W(CO)$_{6}$ on a Ge(100)-(2×1) slab whose dimer atoms each carry one H, coverage 0.78 × 10¹⁴ cm⁻², molecular state by r2SCAN+rVV10 → minimum nonbonded W(ads)···H(surf) distance 3.50 Å